DFT results

triclinic NH₄P (P1̄); r²SCAN+D4; ρ: 1.27 g/cm^3; energy relative to the most stable decomposition products: 108 meV atom⁻¹
orthorhombic tantalum vanadium nickel silicide (Ta₄V₂Ni₃Si₃) (Amm2); r2SCAN meta-GGA; ρ: 11.14 g/cm^3; crystal binding energy relative to isolated atoms: 6.28 eV/atom; density of states at the Fermi energy: 0.687 per eV per atom